Calculated properties

Within MACE-MPA-0 (machine-learned potential), O$_{8}$Sb$_{2}$Sr$_{3}$ [R$\bar{3}$m, #166] (remark: without LO-TO splitting) is found to have a highest zone-center phonon frequency of 794 cm⁻¹.
RhCd$_{3}$Cu$_{4}$ intermetallic [I4/mmm, #139] was studied in DFT-HSE06 (remark: without LO-TO splitting), where its highest zone-center phonon frequency equals 191 cm⁻¹.
Within MACE-MPA-0 (machine-learned potential), Ge3Si8C [P3m1] (remark: without LO-TO splitting) is found to have a highest zone-center phonon frequency of 561 cm⁻¹.
Within MACE-MPA-0 (machine-learned potential), Mg2Pd2TeSeO12 [C2] (remark: without LO-TO splitting) is found to have a highest zone-center phonon frequency of 635 cm⁻¹.